A Si atom (bonded to 3 O at 1.64 to 1.65 Å and 1 Si at 2.36 Å; 1.3 Å from the defect's centre; 1.0 Å into the amorphous SiO2 from the interface) at a regular Si-Si bond with added F (charge -1; 0.3 Å into the amorphous SiO2 from the interface) in a stack of SiO2/Si(001) stack was studied in PBEsol ΔSCF on HSE06 geometries (remark: atoms' shifts narrowly missed their lab check; one small model of the interface; the passivant doesn't stay bonded at the defect; the frozen core made Si's shifts 12% too large in test molecules; includes this model's interface dipole), where its Si 2p core-level shift relative to the mean binding energy inside defect-free Si equals 2.17 eV, its initial-state contribution to the Si 2p core-level shift relative to the mean line position inside the defect-free Si equals 0.89 eV and its final-state relaxation part of the Si 2p chemical shift vs. the average line inside defect-free silicon equals 1.28 eV.